Calculated properties

formula, symmetry, system, theory, remark, result, experimental value
β-GaSe, -, -, PBE+D3(BJ), -, lattice constant a 3.771 Å; unit cell dimension c 15.94 Å; crystallographic density D_x 5.032 g/cm³; mean nearest-neighbour distance 2.460 Å; avg. interlayer spacing 7.970 Å, "a = 3.755 Å (β (GaS type), β assignment uncertain), density 5.03 g/cm³ (hexagonal)"
monoclinic GeN4Si2, "P21/m, monoclinic", "neutral point defect V_Ge, supercell of 28 atoms", GGA-PBE, doubtful, maximum local spin moment 0.580 μ_B, -
CsCl-type RuTi, -, "(110) face, slab thickness = 6.5 Å", GGA-PBEsol, -, mean nearest-neighbour distance 2.594 Å; film thickness t from the outermost nuclear positions 4.303 Å; minimum nearest-neighbour distance 2.551 Å, -
hexagonal Si2Ta, -, "(0001) face, slab thickness = 8.7 Å", r²SCAN, doubtful: it includes the strain energy of another functional's geometry, surface energy σ 2.49 J/m^2, -
1T-Se2Sn, -, "atomically thin sheet, 1-layer-thick film", RPBE, -, ionization energy 5.89 eV, -
monoclinic O2PbSn, "P21/m, monoclinic", "atomically thin sheet, 2-layer slab", rev-vdW-DF2, -, EA 3.01 eV, -
alpha-PbO, P4/nmm, "neutral O vacancy, under -1.5% of biaxial strain in the (001) plane, 32-atom cell", rev-vdW-DF2, -, average outward movement of the atoms coordinating the defect site -0.069 Å; maximum change in position of a host atom 0.074 Å, -
Ge2Si3, R-3m, "neutral F interstitial, 30-atom cell, Si-rich", SevenNet-l3i5 (machine-learned potential), -, ΔE_f -1.24 eV, -